| Formula | Symmetry | Case | Theory | Remark | Ionization potential [eV] |
|---|---|---|---|---|---|
| Zn3SeTe2 | Cc | (010) surface, 6.3 Å film | GAM | - | 5.20 |
| Ba2SrB2O6(100) slab | C2/m | slab thickness = 8.5 Å | HISS+SOC | - | 5.52 |
| HfPt2O6 | P-31m | (11-20) surface, 10.4 Å film | HISS | - | 8.04 |
| ThOI2 | R3m | sheet, 4 layers | HSE12 | - | 6.54 |
| Ga2Al2NP3 | P3m1 | (11-20) surface, 5.5 Å film | HSE12 | - | 6.24 |
| CaAl2Te4(100) slab | I422 | slab thickness = 4.0 Å | GGA-PBEsol | - | 5.51 |
| RbLiRhF6(11-20) slab | P312 | slab thickness = 10.5 Å | r2SCAN+rVV10 | - | 6.98 |
| K4ThO4 | C2/m | (010) surface, 3.7 Å film | HSEsol+SOC | - | 3.23 |
| Zn2Ge3O8 | - | slab cut parallel to the (100) plane, around 10 Å in thickness, indices relative to the ordered structure's axes | r2SCAN meta-GGA | - | 6.73 |
| ordered Cd0.6Zn0.4Te(100) slab | I-4m2 | slab thickness = 4.5 Å | r2SCAN meta-GGA | - | 5.54 |
| RuTlF6(11-20) slab | R-3m | slab thickness = 3.9 Å | HISS | - | 9.96 |
| InAl4N2P3 | R3m | (11-20) surface, 5.5 Å film | r2SCAN meta-GGA | - | 5.43 |
| Pb3SnSe2Te2(010) slab | Cm | slab thickness = 11.0 Å | GGA-PBEsol | - | 4.45 |
| In2S3 | Cmc21 | sheet, 2 layers | HSE06+D3 | - | 7.29 |
| Rb4IrO4(010) slab | C2/m | slab thickness = 9.7 Å | r2SCAN meta-GGA | - | 3.15 |
| SnZnS2 | Cm | 2D form, layer number N = 1 | r2SCAN+D3(BJ)-ATM+SOC | doubtful | 6.13 |
| NaNiO6I | P312 | (11-20) surface, 7.4 Å film | r2SCAN meta-GGA | - | 7.13 |
| Lu2S2Te | Immm | (010) surface, 10.4 Å film | HISS | - | 6.37 |
| ordered CdS0.5Se0.5(100) slab | Pmmn | slab thickness = 3.9 Å | r2SCAN meta-GGA | - | 5.54 |
| YLuO3(11-20) slab | R3c | slab thickness = 8.5 Å | HSEsol | - | 6.59 |
| ScInSnF6 | P3 | 2D form, 2 layers thick | HSE06 hybrid DFT | doubtful | 8.03 |
| Li5CuO4(100) slab | C2/m | slab thickness = 4.5 Å | HSE06 hybrid DFT | - | 6.57 |
| lead selenide(10-10) slab | P6_3/mmc | slab thickness = 10.9 Å | HSE12+SOC | - | 4.91 |
| ordered Ge0.4Si0.6(001) slab | C2/c | d_slab = 6.2 Å, hydrogen termination | WC | - | 5.06 |